Calculated properties

compound	theory	remark	result
orthorhombic BaNb2O6(001) on top of tetragonal NdOBr(001)	r2SCAN+rVV10	-	interface separation energy 0.34 J m-2; closest atomic contact across the interface 2.90 Å; interfacial dipole shift 0.77 eV
interface of Sr0.5Ba0.5ZrO3 with PbHfO3 (substrate: PbHfO3(001))	a dielectric-dependent hybrid + SOC	-	valence band discontinuity ΔEv (positive if higher in Sr0.5Ba0.5ZrO3) -1.119 eV; calculated bandgap of Sr0.5Ba0.5ZrO3 5.488 eV; calculated bandgap of PbHfO3 3.484 eV
GeH on BiOBr	HSE06 with r2SCAN's spin-orbit shift	-	calculated bandgap of BiOBr 3.083 eV; calculated bandgap of GeH 1.952 eV
delafossite PtCoO2(0001) on top of hexagonal BaAgSb(0001)	r2SCAN+rVV10	this method failed a lab check: work of separation	interface separation energy 1.98 J m-2
hexagonal Zr(10-11) on top of SiC(110) (F-43m)	r2SCAN+rVV10	this method failed a lab check: work of separation	interface separation energy 4.28 J m-2
Ru(0001)/CdF2(110) (fluorite structure) interface	r2SCAN+rVV10 with HSE06 band edges	-	electron Schottky barrier 0.75 eV
interface of GaAs with AlSb0.3125P0.6875 (substrate: GaAs(110))	HSE06 + SOC	-	conduction band discontinuity ΔEc (positive if higher in AlSb0.3125P0.6875) -0.090 eV; valence band discontinuity ΔEv (positive if higher in GaAs) 0.192 eV; calculated bandgap of GaAs 1.304 eV; calculated bandgap of AlSb0.3125P0.6875 1.407 eV
cubic AlP(110) on top of tetragonal CuAlS2(110), fit 3	r2SCAN+rVV10	-	interface separation work (W_sep) 0.62 J m-2; minimum atom–atom separation across the interface 2.20 Å; potential step due to the interface dipole -0.04 eV
vertical W0.5Mo0.5Te2/HfS2 heterostructure of monolayers	r2SCAN+rVV10 with HSE06 band edges	unreliable, as it has next to no gap	conduction band discontinuity ΔEc (positive if higher in W0.5Mo0.5Te2) 1.126 eV
Y(0001)–1L SnS2 interface	r2SCAN+rVV10 with HSE06 band edges	the sheet didn't stay whole; this method failed a lab check: a barrier's change between two contacts, against spectra	electron Schottky barrier 1.386 eV; hole Schottky barrier 1.078 eV
Fm-3m TbAs(100) on Pn-3m SiC2N4(100)	r2SCAN+rVV10	-	closest atomic contact across the interface 2.19 Å
hexagonal TaS2(0001) on top of tetragonal Ba2TiSi2O8(100)	r2SCAN+rVV10	this method failed a lab check: work of separation	interface separation energy 0.41 J m-2